Computed values

BaCl$_6$CsY in P$\bar{3}$1c / r2SCAN+rVV10 / E(VB) − E(VB−1) 0.00 eV
CaGaSbO5 in C2/c / r2SCAN meta-GGA / E(VB) − E(VB−1) 0.22 eV
Cu$_4$Rb$_2$S$_9$Y$_4$ in C2/m / r2SCAN meta-GGA / E(VB) − E(VB−1) 0.00 eV
PbSe in P6$_3$/mmc / r2SCAN+rVV10 / E(VB) − E(VB−1) 0.87 eV
As$_2$GaLi$_3$ in Ibam / r2SCAN meta-GGA / E(VB) − E(VB−1) 0.01 eV
Na$_4$O$_{12}$Si$_3$Zr$_2$ in R$\bar{3}$c / r2SCAN meta-GGA / E(VB) − E(VB−1) 0.03 eV
BaThAs2 in R-3m / r2SCAN+rVV10 / E(VB) − E(VB−1) 0.00 eV
ordered Na$_{0.5}$Li$_{1.5}$TiO$_3$ in C2/m / r2SCAN meta-GGA / E(VB) − E(VB−1) 0.00 eV
As$_2$Na$_2$Se$_6$Sn in P$\bar{3}$ / r2SCAN+rVV10 / E(VB) − E(VB−1) 0.31 eV
wurtzite-stannite Cu2ZnGeS4 in Pmn21 / r2SCAN meta-GGA / E(VB) − E(VB−1) 0.11 eV
ordered SrSe$_{0.5}$S$_{0.5}$ in P4/nmm / r2SCAN+rVV10 / E(VB) − E(VB−1) 0.00 eV
CeNSbZn in P4/nmm / r2SCAN meta-GGA / E(VB) − E(VB−1) 0.00 eV